Relaxed structures from a DFT study of gaseous Te(NEtMe)2; name: bis(ethylmethylamido)tellurium

They can include metastable forms and fragments. An ion may have rearranged or come apart. Learned potentials proposed many of the starting structures.

The neutral form of Te(NEtMe)2 (6 C, 16 H, 2 N and 1 Te atoms, singlet), relaxed in ωB97X-D3(BJ):
25
pbc="F F F"
Te 1.634 0.816 -1.201
C 0.463 -0.388 2.225
C 1.48 0.669 1.796
N 1.11 1.436 0.614
C 0.004 2.357 0.798
H 0.813 -0.92 3.125
H -0.515 0.059 2.462
H 0.313 -1.129 1.426
H 2.451 0.188 1.596
H 1.643 1.381 2.628
H -0.957 1.858 1.028
H -0.139 2.954 -0.114
H 0.225 3.049 1.631
C -1.987 -0.372 -1.106
C -0.925 -0.393 -2.205
N 0.43 -0.669 -1.747
C 0.661 -2.025 -1.285
H -2.048 -1.337 -0.579
H -1.76 0.407 -0.362
H -2.981 -0.16 -1.531
H -0.914 0.577 -2.726
H -1.193 -1.157 -2.96
H 0.387 -2.744 -2.08
H 0.08 -2.293 -0.382
H 1.726 -2.163 -1.052

The cation of Te(NEtMe)2 (6 C, 16 H, 2 N and 1 Te atoms, charge +1, doublet), relaxed in ωB97X-D3(BJ):
25
pbc="F F F"
Te 0.502 -1.625 0.649
C -1.825 -0.284 2.37
C -0.642 0.657 2.237
N 0.53 0.062 1.572
C 1.695 0.941 1.47
H -1.562 -1.192 2.935
H -2.634 0.222 2.917
H -2.231 -0.582 1.389
H -0.31 0.988 3.235
H -0.939 1.566 1.682
H 1.48 1.818 0.834
H 2.553 0.402 1.046
H 1.976 1.299 2.473
C 0.838 0.954 -2.299
C -0.323 0.33 -1.526
N -0.069 -1.061 -1.16
C -0.148 -2.077 -2.199
H 0.602 2.003 -2.528
H 1.764 0.93 -1.705
H 1.021 0.437 -3.253
H -0.515 0.891 -0.601
H -1.249 0.348 -2.124
H 0.586 -1.874 -2.994
H -1.159 -2.08 -2.639
H 0.056 -3.074 -1.781

The anion of Te(NEtMe)2 (6 C, 16 H, 2 N and 1 Te atoms, charge -1, doublet), relaxed in ωB97X-D3(BJ):
25
pbc="F F F"
Te -0.402 0.566 0.641
C -3.323 0.087 -1.318
C -2.499 -1.147 -0.962
N -1.894 -1.053 0.35
C -1.385 -2.341 0.76
H -2.684 0.983 -1.317
H -3.787 -0.02 -2.315
H -4.119 0.241 -0.571
H -1.738 -1.323 -1.762
H -3.166 -2.038 -0.991
H -2.206 -3.09 0.839
H -0.629 -2.769 0.061
H -0.902 -2.256 1.747
C 2.837 0.588 2.09
C 2.734 0.816 0.586
N 1.542 1.549 0.214
C 1.635 1.996 -1.156
H 3.764 0.043 2.346
H 2.836 1.554 2.623
H 1.973 0.008 2.447
H 2.799 -0.169 0.061
H 3.63 1.386 0.252
H 2.494 2.691 -1.294
H 0.714 2.53 -1.44
H 1.774 1.168 -1.891
